Computed values

- CaTi2N3 (P-3m1): GGA-PBEsol ρ(300 K) 51 micro-ohm cm
- In2 Sr1 (P63/mmc, no. 194): r²SCAN ρ(300 K) 43 micro-ohm cm